DFT results

At the LDA level, C2 Nb1 Si1 (P6_3mc) shows an incompressibility of 208 GPa.
At the PET-MAD-S 1.6 (machine-learned potential) level, ordered Ga0.25Al0.75As (Pm) shows an incompressibility of 68 GPa.
According to optB88-vdW, Al6 As2 P1 Sb3 (Cm) has an incompressibility of 58 GPa.
According to GFN1-xTB (tight binding), ordered Ga0.5Al0.5As0.5P0.5 (I2_12_12_1) has an incompressibility of 65 GPa.